Simulation summary

Within r2SCAN meta-GGA, magnesium beryllium sulfide (MgBeS$_2$) in #122 is found to have a net magnetic moment μ of 0.00 μB/atom.
Within r2SCAN+rVV10, LiMg$_2$AlTeSe$_3$ in #166 is found to have a net magnetic moment μ of 0.00 μB/atom.
Within r2SCAN meta-GGA, niobium cobalt germanide (Nb$_8$Co$_7$Ge$_8$) in #216 (remark: the magnetic order is undecided) is found to have a net magnetic moment μ of 0.04 μB/atom.
Within r2SCAN+rVV10, CH$_4$S$_6$ in #146 is found to have a net magnetic moment μ of 0.00 μB/atom.
Within r2SCAN+rVV10, intermetallic La$_8$CoNi$_3$ in #6 is found to have a net magnetic moment μ of 0.00 μB/atom.
NaLi17Cu9Sn9 in P3m1 was studied in r2SCAN+rVV10, where its net magnetic moment μ equals 0.00 μB/atom.
HfSb$_2$S$_5$ in #166 was studied in r2SCAN+rVV10, where its net magnetic moment μ equals 0.00 μB/atom.
nickel iridium germanide (Ni$_3$IrGe$_4$) in #6 was studied in r2SCAN+rVV10, where its net magnetic moment μ equals 0.00 μB/atom.
CsTa25Te6Se4 in P-4, #81 was studied in r2SCAN+rVV10, where its net magnetic moment μ equals 0.00 μB/atom.
CaSi$_2$O$_5$ in #62 was studied in r2SCAN+rVV10, where its net magnetic moment μ equals 0.00 μB/atom.
Within r2SCAN meta-GGA, nickel tin antimonide (Ni$_3$Sn$_2$Sb) in #63 is found to have a net magnetic moment μ of 0.00 μB/atom.
CsDyTe4 in P4/nbm was studied in r2SCAN+rVV10 (remark: 4f moments left out), where its net magnetic moment μ equals 0.00 μB/atom.
Within r2SCAN+rVV10, lithium vanadium oxide (Li$_3$V$_4$O$_{12}$) in #2 is found to have a net magnetic moment μ of 0.00 μB/atom.
Mg$_3$Se$_2$S in #194 was studied in HSE06 hybrid DFT, where its net magnetic moment μ equals 0.00 μB/atom.
Rb$_4$HfO$_2$(O$_2$)$_2$ in #18 was studied in HSEsol, where its net magnetic moment μ equals 0.00 μB/atom.
Ta$_2$Os$_5$GeB$_2$ in #127 was studied in DFT (PBEsol), where its net magnetic moment μ equals 0.00 μB/atom.